Calculated properties

Within rev-vdW-DF2, atomic H adsorbed on Ru/Si-terminated CsCl-type RuSi(110) precovered with 12.3 F per nm² (0.97 nm² cell) (remark: the surface itself rearranges; the layer rearranges into a lower form than its reference; an adsorbed state may be short-lived; the layer has a lower arrangement that the search missed; may include a further rebuilding of the surface) is found to have a Bader net charge Q_ads of -0.21 e, an adsorption-induced work function change of -0.03 eV and a highest harmonic vibrational frequency of the adsorbate of 1033 1/cm.

The band of the N-C stretch of CH2 bonded to C and N (mixed with the N-C stretch of CH3 bonded to N; the higher in wavenumber of 2 such; 2 modes per cell) at the reacting site after the step O-H* + Hf(NEtMe)4 → O-Hf(NEtMe)3* + HNEtMe on Si(100)-(2×1):H,OH (one of each per dimer, OH at the same end of every dimer in a row) (in-plane cell area of 1.2 nm²) was studied in rev-vdW-DF2 (remark: the product may have lower forms), where its intensity-weighted mean harmonic frequency equals 1142 1/cm.

(Al, Ta):Hf₀.₅Zr₀.₅O₂, antipolar orthorhombic Pbca, Al/(all cations) = 6.25%, Ta/(all cations) = 6.25% (εxx = εyy = -2% referred to the polar phase's (001) plane, this phase's own lowest-energy orientation, one SQS realization, Hf₁₄Zr₁₄Al₂Ta₂O₆₄) was studied in HSE06 on r2SCAN+rVV10 geometries (remark: not checked against measurements), where its ΔE_HOMO relative to the polar Pca2_1 film, aligned at the anions equals -0.08 eV and its conduction-band offset relative to the polar Pca21 film (anion-aligned) equals -0.18 eV.

The manganese interstitial in zinc(II) selenide (chemical potentials referenced to the elemental phases) was studied in r2SCAN with HSE06 band edges (remark: a lower state may be missing; not checked against measurements), where its formation energy (EF = Eg/2) equals 1.03 eV and its most stable charge state with the Fermi level at midgap equals 2 e.